Computed values

| Formula | Case | Method | Remark | A_iso(¹¹⁵In) [MHz] | ¹¹⁵In hyperfine interaction along the principal axis of weakest coupling [MHz] | ¹¹⁵In hyperfine interaction along the principal axis of second-strongest coupling [MHz] | ¹¹⁵In HFCC (largest-magnitude principal component) [MHz] |
|---|---|---|---|---|---|---|---|
| a-InGaZnO₄ (low density, 5.53 g/cc) | In atom (neighbours O at 2.08, 2.13, 2.13, 2.22 and 2.39 Å; nearest metal Zn at 3.13 Å; 2.81 Å from the defect) at an O vacancy holding one H (charge 0; as H on metal; the missing O was bonded to 3 In and 1 Ga; nearest metals In at 1.9 Å, Zn at 2.1 Å, In at 2.3 Å, Ga at 3.0 Å and Ga at 3.5 Å) | DFT-r2SCAN | not checked against measurements; a learned potential made the glass; this method's Ga and In couplings were 30 to 70% too small in two measured radicals; the isotropic part lacks core polarization; this form is never the stable one in HSE06 | 310 | 304 | 304 | 323 |